Calculated properties

DFT (r2SCAN) gives an In atom (bonded to 5 O at 2.10 to 2.14 Å) in low-density amorphous InGaZnO4 (4.75 g/cm³) (quenched structure 2, no defects) (remark: such values missed their lab check, which had only other elements; a learned potential made the glass) a quadrupole coupling C_Q of ¹¹⁵In of 171 MHz and a field-gradient asymmetry η of 0.85.